Calculated properties

bare β-Si3N4(0001), N atom (bonded to 2 C and Si, and to Si of the surface; one of 2 alike) of intact adsorbed SiMe2(NMe2)2, coverage 0.67 per nm² by r²SCAN on r²SCAN+rVV10 geometries (remark: the surface is metastable, as it has a lower form; at best metastable, as a reacted form is lower) => Bader charge of N (ground state) -1.60 e, Bader charge of N (with the core hole, counting its charge) -1.38 e, adsorbate's gain of Bader electrons with the core hole (which overstates the charge transfer) 0.20
hydroxylated wurtzite ZnO(0001) (5.6 bridging OH/nm²), N atom (bonded to 2 C, and to Zn of the surface) of intact adsorbed pyridine, 0.92 nm⁻² coverage by r²SCAN on r²SCAN+rVV10 geometries (remark: the slab has an unscreened polarization field; a bond of the surface opens; less sure, as electrons probably drifted into a level that the hole pulls down) => Bader charge of N (with the core hole, counting its charge) -1.23 e, adsorbate's gain of Bader electrons with the core hole (which overstates the charge transfer) 0.43
hydroxylated α-cristobalite SiO₂(101) (single silanols, 4.9 OH/nm²), N atom (in CuH3N2; bonded to H, N and Cu) of the adsorbed product of the step O-Cu(hfac)* + N2H4 → O-Cu(NHNH2)* + Hhfac (earlier: Cu(hfac)2 binds at O-H and loses hfac as Hhfac), 0.61 nm⁻² coverage by r²SCAN on r²SCAN+rVV10 geometries (remark: the product may have lower forms; less sure, as electrons probably drifted into a level that the hole pulls down) => Bader charge of N (with the core hole, counting its charge) -0.79 e, local spin moment of N (with the core hole) 0.15 μB, adsorbate's gain of Bader electrons with the core hole (which overstates the charge transfer) 0.26
AlN(0001) with NH₃ adsorbed on a quarter of the first-layer Al atoms and NH₂ on all the others, surface N atom (bonded to 2 H, and to C of the adsorbate; accepting an H bond from N, donating an H bond to N; 1.8 Å above the adsorbate-free surface's top heavy atom) beside reacted CO2 (turned into CH2NO2 (with NH2 from the slab, on Al)), 1.00 nm⁻² coverage by r²SCAN on r²SCAN+rVV10 geometries (remark: the slab has an unscreened polarization field; other products may be lower) => Bader charge of N (ground state) -1.39 e, Bader charge of N (with the core hole, counting its charge) -1.29 e
GaN, complex formed by F replacing N and Mg replacing Ga, charge state -1 by r²SCAN => Bader charge of N (one atom 3.5 Å from the defect's centre) -1.62 e, Bader charge of Ga (one atom 3.6 Å from the defect's centre) 1.61 e, Bader charge of N (one atom 3.7 Å from the defect's centre) -1.62 e, Bader charge of Ga (one atom 4.1 Å from the defect's centre) 1.61 e, Bader charge of N (one atom 4.1 Å from the defect's centre) -1.62 e, Bader charge of Ga (one atom 4.2 Å from the defect's centre) 1.61 e
bare C54-TiSi2(001), N atom (bonded to 2 C and Zr, and to Ti of the surface; one of 3 alike) of intact adsorbed Zr(NMe2)4, coverage 0.64 per nm² by r²SCAN on r²SCAN+rVV10 geometries (remark: the thin slab distorts; the surface is metastable, as it has a lower form; a bond of the surface opens) => Bader charge of N (ground state) -1.30 e, Bader charge of N (with the core hole, counting its charge) -1.23 e, adsorbate's gain of Bader electrons with the core hole (which overstates the charge transfer) 0.55, range of the initial-state N 1s shifts over the like atoms (highest less lowest) 0.07 eV
bare (100) face of TiN, surface N atom (bonded to 5 Ti, and to Hf of the adsorbate; 0.1 Å above the adsorbate-free surface's top heavy atom) beside the adsorbed product of the step Hf(NMe2)3* → Hf(NMe2)2* + NMe2* (earlier: Hf(NMe2)4 dissociates at its bond to NMe2), 0.86 nm⁻² coverage by r²SCAN on r²SCAN+rVV10 geometries (remark: the program warned about the relaxation's electronic state; the product may have lower forms) => Bader charge of N (ground state) -1.88 e, Bader charge of N (with the core hole, counting its charge) -1.54 e
m-ZrO₂, complex formed by N replacing O and Ta replacing Zr, charge 0, on the O site with 4 Zr at 2.15 to 2.27 Å, atom: N with 1 Ta at 1.98 Å, 3 Zr at 2.18 to 2.29 Å and 1 O at 2.57 Å, part of the defect by r²SCAN => Bader charge of N (ground state) -1.61 e